Computed values

| formula | symmetry | system | functional | remark | result |
|---|---|---|---|---|---|
| Hf3Zr3N4 | Cm | +2% uniaxial strain along [001] | PET-OMat-S (machine-learned potential) | - | energy relative to the unstrained cell 4.941 meV/atom; uniaxial stress, positive in tension 5.487 GPa |
| FeCo6Pt | #123 | (110)-plane biaxial strain: +0.75% | EAM (force field) | - | energy relative to the unstrained cell 1.022 meV/atom; mean in-plane stress, positive in tension 1.924 GPa |
| PbSiF6 (lead fluosilicate) | #148 | (10-10)-plane biaxial strain: -0.5% | DFT (PBEsol) | - | energy relative to the unstrained cell 0.152 meV/atom; mean in-plane stress, positive in tension -0.317 GPa |
| SrPtSb | #187 | (0001)-plane biaxial strain: +1.5% | PET-OMat-S (machine-learned potential) | - | energy relative to the unstrained cell 5.925 meV/atom; mean in-plane stress, positive in tension 2.383 GPa |
| MgNi3O4 | #166 | (11-20)-plane biaxial strain: -2.4% | PET-OMat-S (machine-learned potential) | - | energy relative to the unstrained cell 11.19 meV/atom; mean in-plane stress, positive in tension -8.303 GPa |
| BiInSb2Te6 | Cm | +2% uniaxial strain along [010] | PBE+D3(BJ) | - | energy relative to the unstrained cell 1.783 meV/atom; uniaxial stress, positive in tension 0.904 GPa |
| In2PAs | #25 | (001)-plane biaxial strain: +1.5% | DFT (PBEsol) | - | energy relative to the unstrained cell 2.757 meV/atom; mean in-plane stress, positive in tension 1.093 GPa |
| MgRu6As2P2 | #38 | (001)-plane biaxial strain: +2% | PET-MAD-S 1.6 (machine-learned potential) | - | energy relative to the unstrained cell 10.69 meV/atom; mean in-plane stress, positive in tension 5.810 GPa |
| AgO (silver monoxide) | #131 | under biaxial strain of +1.5% in the (001) plane, other dimensions fixed | PET-OMat-S (machine-learned potential) | - | energy relative to the unstrained cell 3.876 meV/atom; mean in-plane stress, positive in tension 2.628 GPa |
| CaCl2 (calcium dichloride) | #225 | shear strain of +1.12% between the [110] and [001] directions | DFT (PBEsol) | - | energy relative to the unstrained cell 0.065 meV/atom; shear stress 0.076 GPa |
| Nb2CuCo | #123 | [110] axis strained uniaxially by -3% | MACE-MPA-0 (machine-learned potential) | - | energy relative to the unstrained cell 3.170 meV/atom; uniaxial stress, positive in tension -2.128 GPa |
| rock salt sodium bromide | #225 | uniaxially strained by +3% along [001], zero transverse strain | DFT (PBE) | - | energy relative to the unstrained cell 1.959 meV/atom; uniaxial stress, positive in tension 0.982 GPa |
| NaCl-type strontium monotelluride | - | [111] axis strained uniaxially by -1% | CHGNet 0.3.0 (machine-learned potential) | - | energy relative to the unstrained cell 0.138 meV/atom; uniaxial stress, positive in tension -0.126 GPa |
| ErNi4Ag | #216 | (001)-plane biaxial strain: -0.5% | PET-OMat-S (machine-learned potential) | - | energy relative to the unstrained cell 0.475 meV/atom; mean in-plane stress, positive in tension -1.111 GPa |
| W2MoGe3Si3 | #107 | under biaxial strain of +2% in the (001) plane, other dimensions fixed | DFT (r2SCAN) | - | energy relative to the unstrained cell 16.77 meV/atom; mean in-plane stress, positive in tension 9.171 GPa |
| Sn5SiGe6 | #157 | (0001)-plane biaxial strain: +2% | PW91 | doubtful | energy relative to the unstrained cell 7.765 meV/atom |